Task: estimate the PBEsol result for the band of the C-H stretch of CH3 bonded to Mo and Si (the lower in wavenumber of 2 such; 2 modes per cell) at the reacting site before the step Cl* + SiMe3* → SiMe3Cl (earlier: SiMe3Cl dissociates at its bond to Cl) on adsorbate-free Mo(110) (simulation cell of 1.1 nm²) (remark: such values missed their lab check in r2SCAN+rVV10).
Answer: intensity-weighted band center in the harmonic approximation 2425 cm^-1